Simulation summary

SevenNet-0 (machine-learned potential) gives the (110) surface of TiWMoNi [F-43m] (4.4 Å film) a surface energy of 2.15 J m-2.